DFT results

amorphous oxide of In and Zn in the atomic ratio 1:5, O atom (neighbours Zn at 1.93 Å (which has 4 O), Zn at 1.97 Å (4 O), Zn at 1.98 Å (4 O), Zn at 2.04 Å (4 O)), quenched structure 3, no defects by r²SCAN ΔSCF (remark: not checked against measurements; a learned potential made the glass) → core-level O 1s binding-energy shift (relative to its element's mean in the defect-free film) 0.16 eV
clean Si(001)-2×1, strained by +1.5% in its plane, neutral S atom on Si's site, 2.44 nm² cell by HSE06-D3(BJ)//r²SCAN+rVV10 (remark: r2SCAN+rVV10 missed its lab check; includes a rearrangement of the surface; its electronic state is in doubt; may include the trapping of the dopant's carrier; the reference's carrier lies at the surface, so it depends on that one's depth) → segregation energy from the ninth atomic layer to the second atomic layer (negative if favourable) -1.26 eV, segregation energy from the ninth atomic layer to the third atomic layer (between the dimer rows) (negative if favourable) -0.32 eV, segregation energy from the ninth atomic layer to the fourth atomic layer (under a dimer row) (negative if favourable) -1.73 eV
single tin adatom on the fluorine-terminated (111) surface of silicon (one fluorine atom per top-layer atom) by GGA-PBEsol (remark: the same calculation in r2SCAN+rVV10 missed its lab check on barriers; the adatom is metastable, as it's lower once it enters or rearranges the surface; it may sink or react before it hops; an idealized termination) → hopping diffusion barrier in the easiest direction 0.164 eV
zircon-type hafnium(IV) silicate, H interstitial defect neighboring antisite Si on the Hf sublattice (Hᵢ–Si_Hf), defect charge of +1 by r²SCAN → Bader charge of O (one atom 2.4 Å from the defect's centre) -1.58 e, Bader charge of O (one atom 2.6 Å from the defect's centre) -1.47 e, Bader charge of O (one atom 2.9 Å from the defect's centre) -1.59 e, Bader charge of Si (one atom 2.9 Å from the defect's centre) 3.19 e, Bader charge of Si (mean over 2 atoms 3.3 Å from the defect's centre) 3.19 e, Bader charge of Hf (one atom 3.3 Å from the defect's centre) 2.73 e
amorphous oxide of In and Zn in the atomic ratio 1:2, O atom (bonded to 1 In and 3 Zn; to 5 Zn without the defect; 3.77 Å from the defect) at interstitial H (charge -1; as a hydroxyl; nearest metals Zn at 2.5 Å, Zn at 2.5 Å, In at 2.7 Å, In at 2.9 Å and Zn at 3.0 Å) by HSE06 on r²SCAN geometries (remark: such values missed their lab check; a learned potential made the glass; it may ionize in a larger cell; metals trap two of the electrons, and in HSE06 such forms are almost never as stable as charge +1; includes a lasting rearrangement of the glass) → quadrupole coupling C_Q of ¹⁷O 2.18 MHz
carbon substituting for silicon with added hydrogen close to the interface of SiO₂ with the (0001) and (000-1) faces of 4H-SiC, interface 2 (SiO₂ on the carbon face, (0001̄), of 4H-SiC), 1.4 Å into the 4H-SiC by r²SCAN (remark: one site in one model; this method missed its lab check) → C-H bond length (charge state +1) 1.096 Å, harmonic C-H stretch wavenumber (charge state +1) 2842 cm-1, anharmonic C-H stretch wavenumber (charge state +1) 2638 cm-1, harmonic C-D stretch wavenumber (charge state +1) 2087 cm-1, anharmonic C-D stretch wavenumber (charge state +1) 1976 cm-1
monoclinic zirconium(IV) oxide, Pd-for-Zr substitution (Pd_Zr), charge +1, spin 1/2, about C1 symmetry, nucleus: Zr with 7 O at 2.03 to 2.39 Å, 2.39 Å from the atom with the most spin by HSE (remark: not checked against measurements; a lower, rearranged state exists) → quadrupole coupling eQVzz/h of ⁹¹Zr -44.6 MHz, field-gradient asymmetry η 0.60
YAG (yttrium aluminium garnet) [Ia3̄d], Rh-for-Al substitution (Rh_Al), 16a site, CN = 6 (O), d_avg = 1.92 Å by HSE (remark: less sure for a partly filled d or f shell; the host's gap may be too narrow) → transition level above valence band (+2/+1) 0.55 eV, transition level below conduction band (+2/+1) 5.73 eV, transition level above valence band (+1/0) 1.82 eV, transition level below conduction band (+1/0) 4.46 eV, transition level above valence band (0/-1) 4.93 eV, transition level below conduction band (0/-1) 1.36 eV
amorphous-phase GeSe, reaction Ge-Ge + H2 → Ge-H + H-Ge of one molecule with one Ge-Ge bond, at one 2.7 Å bond picked for a low transition state, with the attacked Ge bonded to 3 Se and 1 Ge, and the leaving Ge to 2 Se and 2 Ge at angles of 101°, 113° and 127° to the bond, before the molecule comes by r²SCAN+rVV10 (remark: a learned potential made the glass) → Bader charge of the attacked Ge 0.68 e, Bader charge of the leaving Ge 0.53 e
reaction Al(N(CH3)2)(Me-amd)* → Al(Me-amd)* + N(CH3)2* on Al-terminated Ni2Al3(10-11), Me-amd: N,N'-dimethylacetamidinate by harmonic transition-state theory on rev-vdW-DF2 (remark: this method missed its lab check on barriers) → log10 of the forward rate constant in s⁻¹ (200 °C) 5.6, log10 of the forward rate constant in s⁻¹ (300 °C) 6.7, log10 of the forward rate constant in s⁻¹ (400 °C) 7.5, log10 of the backward rate constant in s⁻¹ (300 °C, per site at unit coverages) 5.6
second intermediate in the aqueous cleavage of the Ge-O bond of the GeO₂ model cluster Ge(OGeH₃)(OH)₂-OGeH₃ by HF in the presence of H₃O⁺, 3 further explicit waters, etchant at 1 mol/L, its parts already together, associative path; at this point: adduct by B3LYP-D4/C-PCM → Ge-O distance (bond to the leaving group) 1.956 Å, Ge-F distance (new bond) 1.874 Å, angle between the new bond and the bond to the leaving group 177 degrees
an extra Co atom in amorphous SiO2 of ordinary density, built by bond switching, charge +3, Fermi level at mid-gap, mean over cells' lowest sites by HSE06 on r²SCAN geometries (remark: not checked against measurements; the glass is a bond-switching model; charge or spin leaves the guest in some cells; an electronic state is unsure) → solution energy (against a free Co atom) 3.98 eV
wurtzite aluminium nitride [P6₃mc], antisite Al on the N sublattice (Al_N), total spin moment of 1 μB in the -1 charge state and 0 μB in the -2 charge state by HSE (remark: such energies were too low in their lab check) → vertical emission energy if radiative (electron capture at charge -1) 0.27 eV, vertical photoionization energy (electron release from charge -2) 1.59 eV, vertical emission energy if radiative (hole capture at charge -2) 4.00 eV, vertical photoionization energy (hole release from charge -1) 5.32 eV
amorphous Ga-Zn oxide (Ga:Zn = 1:2), Zn atom (neighbours O at 1.91, 1.97 and 2.03 Å; H at 1.66 Å; nearest metal Zn at 2.83 Å; 1.66 Å from the defect) at an O vacancy holding one H (charge +1; as H on metal; the missing O was bonded to 4 Zn; nearest metals Zn at 1.7 Å, Zn at 1.9 Å, Zn at 2.1 Å, Zn at 2.4 Å and Zn at 3.4 Å) by HSE06 on r²SCAN geometries (remark: such values missed their lab check; a learned potential made the glass; the sign means little, as η is near 1) → quadrupole coupling C_Q of ⁶⁷Zn 15.8 MHz, field-gradient asymmetry η 0.94
tetragonal SrTiO3 [I4/mcm], Co on Ti's site, charge +1, spin 1, about C1 symmetry, nucleus: Ti with 6 O at 1.84 to 2.11 Å, 3.96 Å from the atom with the most spin by HSE (remark: hardly checked against measurements for such a metal; a lower, rearranged state exists; some of the distortion may be the host's own) → isotropic ⁴⁷Ti hyperfine coupling a 0.15 MHz, axial ⁴⁷Ti hyperfine coupling b (A∥ = a + 2b) 0.42 MHz
RhSi (rhodium monosilicide) [Pnma], added Ga atom, on a Si site, having kicked out the Si atom by r²SCAN → Bader charge of Ga 0.51 e, magnetic moment of Ga 0 μB, relaxation volume 16.9 Å³, shortest Ga-Si distance 2.35 Å, shortest Ga-Rh distance 2.40 Å